[HSE06 on r²SCAN geometries] amorphous multicomponent oxide with In, Ga and Zn cations in a mole ratio of 5:1:6, Ga atom (neighbours O at 1.83, 1.86 and 1.88 Å; H at 1.57 Å; nearest metal In at 3.05 Å; 1.57 Å from the defect) at an O vacancy holding one H (charge -1; as H on metal; the missing O was bonded to 1 In, 1 Ga and 1 Zn; nearest metals In at 1.7 Å, In at 2.0 Å, In at 2.3 Å, Zn at 2.3 Å and Zn at 3.7 Å) (remark: such values missed their lab check; a learned potential made the glass; the structure isn't a minimum in HSE06; metals trap two of the electrons, and in HSE06 such forms are almost never as stable as charge +1): quadrupole coupling C_Q of ⁷¹Ga = -17.9 MHz, field-gradient asymmetry η = 0.53
[DFT-r2SCAN] amorphous multicomponent oxide with In, Ga and Zn cations in a mole ratio of 1:4:1, Ga atom (bonded to 5 O; 3.72 Å from the defect) at an O vacancy (charge +2; the missing O was bonded to 1 In and 2 Ga; nearest metals In at 2.2 Å, Ga at 2.7 Å, Ga at 2.8 Å, In at 3.3 Å and Ga at 3.5 Å) (remark: such values missed their lab check; a learned potential made the glass): quadrupole coupling C_Q of ⁷¹Ga = -13.7 MHz, field-gradient asymmetry η = 0.62
[HSE06 on r²SCAN geometries] low-density amorphous InGaZnO4 (5.53 g/cm³), Ga atom (bonded to 4 O; 3.19 Å from the defect) at interstitial H (charge +1; as a hydroxyl; nearest metals Zn at 2.3 Å, Ga at 2.4 Å, Zn at 2.8 Å, Zn at 2.9 Å and Zn at 3.1 Å) (remark: such values missed their lab check; a learned potential made the glass; the sign means little, as η is near 1): quadrupole coupling C_Q of ⁷¹Ga = 9.1 MHz
[LAK on r²SCAN geometries] amorphous In-Ga-Zn oxide (In:Ga:Zn = 10:1:1), Ga atom (bonded to 5 O at 1.85 to 2.09 Å), defect-free, quenched sample 4 (remark: such values missed their lab check; a learned potential made the glass): quadrupole coupling C_Q of ⁷¹Ga = 11.6 MHz
[LAK on r²SCAN geometries] Ga2O3 (amorphous), Ga atom (bonded to 6 O; to 5 O without the defect; 2.40 Å from the defect) at interstitial H (charge -1; as a hydroxyl; nearest metals Ga at 2.4 Å, Ga at 2.4 Å, Ga at 2.8 Å, Ga at 3.2 Å and Ga at 3.4 Å) (remark: such values missed their lab check; a learned potential made the glass; metals trap two of the electrons, and in HSE06 such forms are almost never as stable as charge +1; includes a lasting rearrangement of the glass): quadrupole coupling C_Q of ⁷¹Ga = -14.3 MHz
[HSE06 on r²SCAN geometries] a-In-Ga-O (cation ratio In:Ga = 1:1), Ga atom (bonded to 6 O; 3.94 Å from the defect) at an O vacancy holding one H (charge +1; as H on metal; the missing O was bonded to 3 In and 1 Ga; nearest metals Ga at 1.9 Å, In at 2.2 Å, In at 2.5 Å, In at 2.8 Å and In at 3.2 Å) (remark: such values missed their lab check; a learned potential made the glass): quadrupole coupling C_Q of ⁷¹Ga = -15.6 MHz
[LAK on r²SCAN geometries] a-Ga-Zn-O (cation ratio Ga:Zn = 1:2), Ga atom (bonded to 4 O; 3.42 Å from the defect) at an O vacancy holding two H (charge 0; as two H on metals; the missing O was bonded to 2 Ga and 1 Zn; nearest metals Ga at 1.8 Å, Zn at 2.0 Å, Zn at 2.5 Å, Zn at 2.6 Å and Zn at 3.5 Å) (remark: such values missed their lab check; a learned potential made the glass; includes a lasting rearrangement of the glass): quadrupole coupling C_Q of ⁷¹Ga = 11.8 MHz
[DFT-r2SCAN] amorphous multicomponent oxide with In, Ga and Zn cations in a mole ratio of 1:3:2, Ga atom (bonded to 5 O at 1.85 to 2.07 Å), no defects, quench #4 (remark: such values missed their lab check; a learned potential made the glass): quadrupole coupling C_Q of ⁷¹Ga = -15.7 MHz, field-gradient asymmetry η = 0.17
[LAK on r²SCAN geometries] amorphous multicomponent oxide with In, Ga and Zn cations in a mole ratio of 1:2:1, Ga atom (bonded to 4 O; 3.17 Å from the defect) at an O vacancy holding two H (charge +2; as one H on metal and a hydroxyl; the missing O was bonded to 2 In, 1 Ga and 1 Zn; nearest metals Zn at 2.0 Å, Ga at 2.1 Å, In at 2.5 Å, In at 2.9 Å and Ga at 3.2 Å) (remark: such values missed their lab check; a learned potential made the glass): quadrupole coupling C_Q of ⁷¹Ga = -21.3 MHz
[DFT-r2SCAN] amorphous In-Ga-Zn oxide (In:Ga:Zn = 2:3:1), Ga atom (bonded to 4 O at 1.81 to 1.91 Å), defect-free, quenched sample 1 (remark: such values missed their lab check; a learned potential made the glass; the sign means little, as η is near 1): quadrupole coupling C_Q of ⁷¹Ga = 9.8 MHz, field-gradient asymmetry η = 0.99
[LAK on r²SCAN geometries] amorphous In-Ga-Zn oxide (In:Ga:Zn = 3:2:1), Ga atom (bonded to 4 O; 2.84 Å from the defect) at an O vacancy holding two H (charge 0; as two H on metals; the missing O was bonded to 2 In and 1 Zn; nearest metals In at 2.0 Å, Zn at 2.3 Å, In at 2.4 Å, Ga at 2.8 Å and Ga at 3.4 Å) (remark: such values missed their lab check; a learned potential made the glass): quadrupole coupling C_Q of ⁷¹Ga = -18.0 MHz
[DFT-r2SCAN] amorphous multicomponent oxide with In, Ga and Zn cations in a mole ratio of 2:1:1, Ga atom (bonded to 4 O; 3.90 Å from the defect) at an O vacancy holding one H (charge -1; as H on metal; the missing O was bonded to 1 In, 1 Ga and 1 Zn; nearest metals Zn at 1.9 Å, In at 2.2 Å, Ga at 2.4 Å, Ga at 3.0 Å and Ga at 3.4 Å) (remark: such values missed their lab check; a learned potential made the glass; metals trap two of the electrons, and in HSE06 such forms are almost never as stable as charge +1; includes a lasting rearrangement of the glass): quadrupole coupling C_Q of ⁷¹Ga = 22.0 MHz, field-gradient asymmetry η = 0.83
[DFT-r2SCAN] a-In-Ga-O (cation ratio In:Ga = 3:1), Ga atom (neighbours O at 1.80, 1.84 and 1.85 Å; H at 1.62 Å; nearest metal Ga at 3.15 Å; 1.62 Å from the defect) at an O vacancy holding two H (charge 0; as two H on metals; the missing O was bonded to 2 In and 2 Ga; nearest metals Ga at 2.1 Å, In at 2.1 Å, Ga at 2.2 Å, In at 2.5 Å and Ga at 3.3 Å) (remark: such values missed their lab check; a learned potential made the glass): quadrupole coupling C_Q of ⁷¹Ga = -13.8 MHz, field-gradient asymmetry η = 0.30
[DFT-r2SCAN] a-In-Ga-O (cation ratio In:Ga = 1:2), Ga atom (bonded to 5 O; to 4 O without the defect; 3.67 Å from the defect) at an O vacancy holding one H (charge +1; as H on metal; the missing O was bonded to 1 In and 3 Ga; nearest metals Ga at 2.1 Å, Ga at 2.1 Å, In at 2.2 Å, Ga at 2.4 Å and Ga at 3.2 Å) (remark: such values missed their lab check; a learned potential made the glass; the sign means little, as η is near 1): quadrupole coupling C_Q of ⁷¹Ga = 15.0 MHz, field-gradient asymmetry η = 0.98
[LAK on r²SCAN geometries] amorphous In-Ga oxide (In:Ga = 2:1), Ga atom (bonded to 6 O at 1.90 to 2.14 Å), defect-free, quenched sample 2 (remark: such values missed their lab check; a learned potential made the glass): quadrupole coupling C_Q of ⁷¹Ga = 23.4 MHz
[DFT-r2SCAN] amorphous multicomponent oxide with In, Ga and Zn cations in a mole ratio of 3:1:2, Ga atom (bonded to 5 O; 3.80 Å from the defect) at an O vacancy (charge 0; the missing O was bonded to 1 In, 1 Ga and 2 Zn; nearest metals In at 1.4 Å, Zn at 1.8 Å, Zn at 2.6 Å, Ga at 3.0 Å and Ga at 3.6 Å) (remark: such values missed their lab check; a learned potential made the glass): quadrupole coupling C_Q of ⁷¹Ga = 13.3 MHz, field-gradient asymmetry η = 0.69
[DFT-r2SCAN] amorphous multicomponent oxide with In, Ga and Zn cations in a mole ratio of 2:2:1, Ga atom (bonded to 4 O at 1.80 to 1.89 Å) (the lower in coupling of 2 such), no defects, quench #2 (remark: such values missed their lab check; a learned potential made the glass): quadrupole coupling C_Q of ⁷¹Ga = -24.6 MHz, field-gradient asymmetry η = 0.17
[r²SCAN with semicore states] amorphous multicomponent oxide with In, Ga and Zn cations in a mole ratio of 4:1:1, Ga atom (bonded to 5 O at 1.84 to 2.24 Å), no defects, quench #2 (remark: such values missed their lab check; a learned potential made the glass): quadrupole coupling C_Q of ⁷¹Ga = 17.5 MHz
[HSE06 on r²SCAN geometries] amorphous In-Ga-Zn oxide (In:Ga:Zn = 1:3:6), Ga atom (bonded to 4 O; 3.27 Å from the defect) at an O vacancy (charge +2; the missing O was bonded to 1 Ga and 3 Zn; nearest metals Zn at 2.1 Å, Zn at 2.4 Å, Ga at 2.5 Å, Ga at 2.9 Å and Zn at 3.2 Å) (remark: such values missed their lab check; a learned potential made the glass; the structure isn't a minimum in HSE06; includes a lasting rearrangement of the glass): quadrupole coupling C_Q of ⁷¹Ga = -15.9 MHz
[DFT-r2SCAN] amorphous multicomponent oxide with In, Ga and Zn cations in a mole ratio of 4:2:3, Ga atom (bonded to 5 O at 1.88 to 2.06 Å), no defects, quench #6 (remark: such values missed their lab check; a learned potential made the glass): quadrupole coupling C_Q of ⁷¹Ga = 6.4 MHz, field-gradient asymmetry η = 0.66
[LAK on r²SCAN geometries] amorphous multicomponent oxide with In, Ga and Zn cations in a mole ratio of 1:1:2, Ga atom (bonded to 4 O at 1.83 to 1.88 Å), no defects, quench #6 (remark: such values missed their lab check; a learned potential made the glass): quadrupole coupling C_Q of ⁷¹Ga = -10.9 MHz
[r²SCAN with semicore states] a-Ga-Zn-O (cation ratio Ga:Zn = 5:1), Ga atom (bonded to 5 O at 1.83 to 2.18 Å), no defects, quench #1 (remark: such values missed their lab check; a learned potential made the glass): quadrupole coupling C_Q of ⁷¹Ga = 24.9 MHz